Calculated properties

Formula & Symmetry & Functional & Remark & Result \\
\hline
ScMnGe & Pnma, No. 62 & r²SCAN & not the ground state & ρ$_{calc}$ 5.422 g/cm^3; ⟨d$_{NN}$⟩ 2.654 angstrom; a-axis length 6.818 angstrom; cell parameter along the b axis 3.902 angstrom; unit-cell parameter c 7.945 angstrom; average distance from Ge to its 9 nearest neighbors 2.732 angstrom \\
CaCu$_{4}$Si$_{3}$ & P4/mmm, No. 123 & LDA & - & DOS within ~0.4 eV of E$_{F}$ 0.364 states/eV per atom \\